According to PBEsol, orthorhombic GaAlAsSb [Pmm2] (cell parameters taken from GaAlPSb) has a mean distance to the closest neighbouring atom of 2.475 Å and an As-site bond length averaged over the 4 nearest neighbours of 2.446 Å.

According to LDA, cubic ScCd<sub>3</sub>C [Pm-3m] (cell parameters taken from ScAg<sub>3</sub>C) has a mean distance to the closest neighbouring atom of 2.305 Å and a Cd-site bond length averaged over the 2 nearest neighbours of 2.128 Å.

At the PBEsol level, a sheet of Fe2SbCl shows a mean distance to the closest neighbouring atom of 2.453 Å, a vertical distance between the top and bottom atoms of 3.669 Å, a unit-cell parameter a of 3.413 Å and a Sb-site bond length averaged over the 4 nearest neighbours of 2.616 Å.

According to PBEsol, monoclinic Ag<sub>3</sub>Au<sub>3</sub>Sn<sub>2</sub> [Pm] (cell parameters taken from Ag<sub>3</sub>Cu<sub>3</sub>Sn<sub>2</sub>) has a mean distance to the closest neighbouring atom of 2.776 Å and an Au-site bond length averaged over the 12 nearest neighbours of 2.835 Å.

According to PBEsol, trigonal ScBN<sub>2</sub> [P3m1] (cell parameters taken from InBN<sub>2</sub>) has a mean distance to the closest neighbouring atom of 1.711 Å and a Sc-site bond length averaged over the 4 nearest neighbours of 2.042 Å.

According to r2SCAN, rhombohedral In<sub>2</sub>HN [R3m] (cell parameters taken from Li<sub>2</sub>HN) has a mean distance to the closest neighbouring atom of 1.453 Å and an average first-shell bond length around the In site of 2.180 Å.

According to PBEsol, trigonal In<sub>3</sub>As<sub>2</sub>Sb [P3m1] (under +1.2% shear between [1-100] and [0001]) has a mean distance to the closest neighbouring atom of 2.678 Å, a minimum distance from As to its nearest neighbors of 2.632 Å and a maximum first-shell As–neighbour separation r<sub>max</sub> of 2.676 Å.

At the PBEsol level, monoclinic HfSi<sub>3</sub>O<sub>8</sub> [C2/m] (cell parameters taken from GeSi<sub>3</sub>O<sub>8</sub>) shows a mean distance to the closest neighbouring atom of 1.763 Å and a Hf-site bond length averaged over the 6 nearest neighbours of 1.979 Å.

According to PBEsol, orthorhombic PdAuBi<sub>8</sub> [C222] (cell parameters taken from PdAuSn<sub>8</sub>) has a mean distance to the closest neighbouring atom of 2.810 Å and a Bi-site bond length averaged over the 4 nearest neighbours of 2.928 Å.

According to PBE, hexagonal CdIn<sub>2</sub>SnO<sub>6</sub> [P-6m2] (cell parameters taken from CdIn<sub>2</sub>GeO<sub>6</sub>) has a mean distance to the closest neighbouring atom of 2.073 Å and a Sn-site bond length averaged over the 5 nearest neighbours of 2.022 Å.

At the PBEsol level, tetragonal AlCd<sub>2</sub> [I4/mmm] (remark: doubtful) shows a mean distance to the closest neighbouring atom of 2.716 Å and a c-axis lattice parameter of 8.180 Å.

At the PBEsol level, defect chalcopyrite ZnGa2Se4 [I-4] (+2.25% shear strain between [110] and [001]) shows a mean distance to the closest neighbouring atom of 2.432 Å, a minimum distance from Ga to its nearest neighbors of 2.426 Å and a maximum first-shell Ga–neighbour separation r<sub>max</sub> of 2.444 Å.

According to PBE+D3(BJ), monoclinic Zr<sub>2</sub>Se<sub>3</sub>S [Cm] (cell parameters taken from Sn<sub>2</sub>Se<sub>3</sub>S) has a mean distance to the closest neighbouring atom of 2.636 Å and a Zr-site bond length averaged over the 6 nearest neighbours of 2.672 Å.

According to PBEsol, CuInSSe [Pmm2] (-2.25% uniaxial strain along [100], other dimensions held) has a mean distance to the closest neighbouring atom of 2.353 Å, a minimum distance from Se to its nearest neighbors of 2.396 Å and a maximum first-shell Se–neighbour separation r<sub>max</sub> of 2.575 Å.

According to PBE, rhombohedral Al<sub>2</sub>PSb [R3m] (biaxially strained by +1% in the (0001) plane, cell otherwise fixed) has a mean distance to the closest neighbouring atom of 2.481 Å, a minimum distance from Al to its nearest neighbors of 2.397 Å and a maximum first-shell Al–neighbour separation r<sub>max</sub> of 2.688 Å.

At the PBEsol level, Ag2Cu3Al5 [C2/m] (+6.75% shear strain between [001] and [010]) shows a mean distance to the closest neighbouring atom of 2.462 Å, a minimum distance from Ag to its nearest neighbors of 2.607 Å and a maximum first-shell Ag–neighbour separation r<sub>max</sub> of 2.796 Å.

At the PBE level, monoclinic Fe<sub>2</sub>CoNiB<sub>4</sub> [Pm] (biaxially strained by +2% in the (001) plane, cell otherwise fixed) shows a mean distance to the closest neighbouring atom of 1.981 Å, a minimum distance from Fe to its nearest neighbors of 2.117 Å and a maximum first-shell Fe–neighbour separation r<sub>max</sub> of 2.208 Å.

According to PBEsol, orthorhombic InAlAsBi [Pmm2] (under +3.6% shear between [010] and [001]) has a mean distance to the closest neighbouring atom of 2.605 Å, a minimum distance from Bi to its nearest neighbors of 2.698 Å and a maximum first-shell Bi–neighbour separation r<sub>max</sub> of 2.846 Å.

At the PBE level, rhombohedral Sc<sub>2</sub>InGaO<sub>6</sub> [R3] (uniaxial strain ∥ [11-20]: -2.25%, transverse dimensions constant) shows a mean distance to the closest neighbouring atom of 2.018 Å, a minimum distance from In to its nearest neighbors of 2.123 Å and a maximum first-shell In–neighbour separation r<sub>max</sub> of 2.298 Å.

At the PBEsol level, cubic AsTe [Fm-3m] (biaxially strained by +1% in the (001) plane, cell otherwise fixed) shows a mean distance to the closest neighbouring atom of 2.925 Å, a minimum distance from Te to its nearest neighbors of 2.925 Å and a maximum first-shell Te–neighbour separation r<sub>max</sub> of 2.954 Å.

According to r2SCAN, RuCo3Ni [R3m] (on the lattice of FeCo3Ni) has a mean distance to the closest neighbouring atom of 2.455 Å and a Ru-site bond length averaged over the 12 nearest neighbours of 2.531 Å.

According to PBE, an ultrathin sheet of Bi<sub>2</sub>As<sub>2</sub>SeTe<sub>2</sub>S<sub>3</sub> has a mean distance to the closest neighbouring atom of 2.669 Å, a vertical distance between the top and bottom atoms of 7.281 Å, a unit-cell parameter a of 4.002 Å, a b of 6.969 Å and an average first-shell bond length around the As site of 2.700 Å.

At the PBEsol level, monoclinic WMo<sub>5</sub>N<sub>6</sub> [C2/m] (uniaxial strain ∥ [010]: +2%, transverse dimensions constant) shows a mean distance to the closest neighbouring atom of 2.162 Å, a minimum distance from W to its nearest neighbors of 2.156 Å and a maximum first-shell W–neighbour separation r<sub>max</sub> of 2.163 Å.

At the PBEsol level, rhombohedral Ge<sub>3</sub>Si [R-3m] (biaxially strained by +3% in the (0001) plane, cell otherwise fixed) shows a mean distance to the closest neighbouring atom of 2.451 Å, a minimum distance from Ge to its nearest neighbors of 2.426 Å and a maximum first-shell Ge–neighbour separation r<sub>max</sub> of 2.493 Å.